Computed values

With PET-OMAD-S (machine-learned potential), we obtain for the Ge_{Ga} defect in Sc4RuCu2Ga (R-3m, rhombohedral) (1 out of 4) a substitution energy of -0.5 eV.

Calculations on the Ru2Ir2Co(11-20) surface (R3m, rhombohedral) (t_film = 5.3 Å) with PBEsol+DMFT yield a maximum PM-phase persistent d-shell moment of 1.015 Bohr magnetons, an instantaneous d-shell moment (maximum over sites) of 1.714 Bohr magnetons and a quasiparticle mass renormalisation of 1.842.

With HISS, we obtain for W2V2S7Se (P3m1) a max. atomic spin moment m_s of 1.252 Bohr magnetons.

Calculations on the YZn4Ga2(100) surface (Cmmm, orthorhombic) (t_film = 10.1 Å) with DFT-PBEsol yield a surface formation energy of 1.3 J m⁻².

With HSE12s, we obtain for the ZrCuGaSe3(110) surface (Cmcm, orthorhombic) (t_film = 10.8 Å) a calculated energy band gap of 1.4 eV.

With DFT-PBEsol, we obtain for V2GeO6 (C2/m, monoclinic) a magnetic moment per atom of 0.2 μ_B/atom.

Calculations on SrY2Al9 (R-3m, rhombohedral) with DFT-r2SCAN yield a lattice parameter a of 5.653 angstrom and a lattice constant c of 26.31 angstrom.

With DFT-HSE06, we obtain for a nanosheet of Co2TeO3Cl2 (P2_1/m, monoclinic) (2 monolayers) an E_vac − E_VBM of 8.0 eV.

Calculations on the ScS(10-10) surface (P6_3/mmc, hexagonal) (t_film = 12.3 Å) with DFT-HSE06 (remark: doubtful: it includes the strain energy of another functional's geometry) yield a surface formation energy of 0.9 J m⁻².

With DFT (LDA), we obtain for the RbBiF6(11-20) surface (R-3, rhombohedral) (t_film = 15.7 Å) a calculated energy band gap of 3.2 eV.

With DFT-HSE06, we obtain for the (0001) surface of TaAlSi (P3212) (9.0 Å film) a calculated energy band gap of 0.0 eV.

With DFT-HSE06, we obtain for Br substituting for O (next to 2 Ba and 4 Sr) in BaSr3O4 (Pm-3m) (1 in 16) (remark: doubtful) a total magnetization of the cell of 0.000 Bohr magnetons and a max. atomic spin moment m_s of 0.000 Bohr magnetons.

With HISS, we obtain for the LaPdSn2(100) surface (Cmcm, orthorhombic) (t_film = 11.2 Å) (remark: doubtful: it includes the strain energy of another functional's geometry) a surface formation energy of 1.1 J m⁻².

Calculations on a (10-10)-oriented slab of Sc6MnAs2 (ca. 12 Å thick, in the ordered crystal's own setting, outermost Sc sites occupied by Hf) with DFT-PBEsol yield a magnetic moment per atom of 0.0 μ_B/atom.

With rVV10, we obtain for the V_{Sn}^0 defect in SnZrO3 (R-3, rhombohedral) (40-atom cell, chemical potentials of the pure elements) a formation enthalpy of 4.1 eV.

Calculations on the RuPdAs(110) surface (F-43m, cubic) (t_film = 6.1 Å) with GAM (remark: doubtful: it includes the strain energy of another functional's geometry) yield a surface formation energy of 1.0 J m⁻².

With HISS, we obtain for the Ca_{Ba} defect in NiAs-type BaO (1 out of 18) a calculated max. energy gap near E_F of 4.480 eV and a calculated energy gap between occupied and unoccupied states of 4.480 eV. As measured, undoped BaO (rocksalt, Fm-3m) has a band gap of 4.0 eV.

Calculations on a neutral Ce vacancy in CeCo3B2 (P6/mmm) (36-atom cell) with DFT-PBEsol yield a mean radial displacement of the defect's first coordination shell (positive outward) of -0.006 angstrom and a maximum change in position of a host atom of 0.501 angstrom.

Calculations on a neutral O vacancy (3-fold site) in VNbO4 (C2/c) (24-atom cell) with TASK yield a total magnetization of the cell of 8 Bohr magnetons and a max. atomic spin moment m_s of 2.375 Bohr magnetons.

With DFT-PBEsol, we obtain for Pb substituting for Mg in Mg2Rh2Al (P4/mbm) (1 in 12) a density of states within about 0.4 eV of the Fermi energy of 0.316 states/eV per atom.

With MS-B86bl, we obtain for the V_{Ni}^0 defect in SrMoNiP2 (I-4m2, tetragonal) (25-atom cell, chemical potentials of the pure elements) (remark: doubtful: it includes the strain energy of another functional's geometry) a formation enthalpy of 1.6 eV.

Calculations on TiPdSi (P-62m) with mBEEF yield a calculated energy band gap of 0.0 eV.

Calculations on the Hg_{Al} defect in Pt7Al (Fm-3m, cubic) (1 out of 4) with MACE-MPA-0 (machine-learned potential) yield a substitution energy of 2.7 eV.

Calculations on a neutral Pt-on-Ga antisite in Rh6PtGa (C2/m) (32-atom cell, from the pure elements) with DFT-PBEsol yield a formation enthalpy of 1.1 eV.

With DFT-PBEsol, we obtain for the Sn3Te(110) surface (P4/mmm, tetragonal) (t_film = 6.1 Å) a surface formation energy of 0.3 J m⁻².

Calculations on the V_{Sn}^0 defect in ScZnSn (Pnma, orthorhombic) (24-atom cell, chemical potentials of the pure elements) with DFT-r2SCAN yield a formation enthalpy of 1.3 eV.

Calculations on Rb4PtAsP (C2/m, monoclinic) with DFT-PBEsol yield a heat of formation of -0.3 eV atom⁻¹.

Calculations on a neutral Ta-on-Nb antisite in TiTaNb2Co8 (P-4m2) (24-atom cell) with r2SCAN+rVV10 yield a density of states within about 0.4 eV of the Fermi energy of 1.087 states/eV per atom, a spin polarisation in the vicinity of the Fermi level of 1.19 %, a total magnetization of the cell of 23.45 Bohr magnetons and a max. atomic spin moment m_s of 1.572 Bohr magnetons.

Calculations on the (100) surface of Pd3Ag4 (Immm) (5.6 Å film) with PET-OMat-S (machine-learned potential) yield a surface formation energy of 1.2 J m⁻².

Calculations on the V_{Ti}^0 defect (site 3 of 3) in Ti7TaC4 (R3m, rhombohedral) (24-atom cell, chemical potentials of the pure elements) with r2SCAN+SOC (remark: doubtful: it includes the strain energy of another functional's geometry) yield a formation enthalpy of 4.6 eV.

With DFT-HSE06, we obtain for a nanosheet of ScInS3 a CBM depth below vacuum of 4.1 eV.

Calculations on the Hg_{In} defect in Y2IrIn (P4/mmm, tetragonal) (1 out of 8) with DFT-PBEsol yield a density of states within about 0.4 eV of the Fermi energy of 0.585 states/eV per atom.